With r²SCAN, we obtain for H6NiPb (R-3m) (biaxially strained by -1.2% in the (10-10) plane) a computed Eg of 2.62 eV.

With r²SCAN, we obtain for wurtz-stannite AgCd2GaS4 (biaxially strained by -4.5% in the (001) plane) a computed Eg of 1.41 eV. Experiment gives unstrained AgCd2GaS4 (orthorhombic, Pmn21) an optical gap of 2.15 eV (300 K).

With HSE, we obtain for LaSSe2Yb (Cmc21) (remark: doubtful: two programs disagree under PBEsol; 4f levels left out) a computed Eg of 1.31 eV.

With rev-vdW-DF2, we obtain for ordered Ga0.25Al0.75As0.5P0.5 (Pm) a computed Eg of 1.52 eV.

Calculations on C26H8F4N4S2 (P21/c) (at 1 GPa) with rVV10 (remark: doubtful: the cell isn't fully relaxed) yield a computed Eg of 0.26 eV.

Calculations on K2MgCl2Br2 (I4/mmm) with HSE yield a computed Eg of 5.66 eV.

With GGA-PBEsol, we obtain for CuF6V (R-3) a computed Eg of 0.34 eV.

With GW (G0W0 from r2SCAN), we obtain for ordered Si0.5Ge2.5N4 (Pm) ([001], [010] shear strain component = +5.4%) a computed Eg of 4.59 eV.

With HISS+SOC, we obtain for Ag2CdGeS2Se2 (Fmm2) a computed Eg of 1.54 eV.

Calculations on GaNiSe2 (Pmn21) with BLYP yield a computed Eg of 0.00 eV.

With HSE, we obtain for Pb4CdS3Se2 (I4/mmm) (-2.4% uniaxial strain along [001]) a computed Eg of 0.90 eV.

Calculations on ordered YAgSe0.75S0.25Te (Pm) with DD-PBE0 yield a computed Eg of 2.21 eV.

Calculations on F6Li2Tc (P-3m1) with r2SCAN+rVV10 yield a computed Eg of 0.00 eV.

Calculations on Cu8Pd (I4/mmm) (uniaxial [001] strain of +2.4%) with HSE yield a computed Eg of 0.00 eV.

With TASK, we obtain for ordered Ca0.5Sr0.5PTe1.5Se1.5 (P1) a computed Eg of 2.65 eV.

With r2SCAN+rVV10, we obtain for TiMo3SSe7 (Cm) (at 4 GPa) a computed Eg of 0.00 eV.

Calculations on AlNiTa6 (Pm-3) with HSEsol yield a computed Eg of 0.00 eV.

With r2SCAN+rVV10, we obtain for InO3Sn (P-31m) a computed Eg of 1.49 eV.

With GGA-PBEsol, we obtain for CsPZn (P-6m2) (uniaxial [1-100] strain of -2.4%) a computed Eg of 0.63 eV.

Calculations on As3Ga7N3Sb (Imm2) (uniaxial [100] strain of +2%) with LDA yield a computed Eg of 0.00 eV.

With HSE, we obtain for CuGa2Mg6 (P-62m) a computed Eg of 0.00 eV.

Calculations on cubic perovskite NiO3Sr with HSE12s yield a computed Eg of 0.00 eV.

With HSE12s, we obtain for La4O11Ta2 (P-1) a computed Eg of 4.93 eV.

With LDA, we obtain for AlB5N4P2 (R3) (biaxially strained by -1% in the (0001) plane) a computed Eg of 2.10 eV.